{"formula": "K2CoSi3O8", "sg": "P1", "xc": "r2SCAN+U", "energy of formation [eV per atom]": -2.69}
{"formula": "VMo15", "sg": "Cmmm", "xc": "r²SCAN", "energy of formation [eV per atom]": -0.03}
{"formula": "La2CoRhGe4", "sg": "Amm2", "xc": "r²SCAN", "energy of formation [eV per atom]": -0.79}
{"formula": "HgBeS2", "sg": "Cm", "xc": "r²SCAN", "energy of formation [eV per atom]": -0.65}
{"formula": "Mg5AgAu2", "sg": "Pbam", "xc": "r²SCAN", "energy of formation [eV per atom]": -0.39}
{"formula": "Ti3Ta2Nb2", "sg": "C2/m", "xc": "r²SCAN", "energy of formation [eV per atom]": 0.06}
{"formula": "CaSc2Co9", "sg": "R-3m", "xc": "r²SCAN", "energy of formation [eV per atom]": -0.10}
{"formula": "NiCuAs6", "sg": "C2/m", "xc": "r²SCAN", "energy of formation [eV per atom]": -0.07}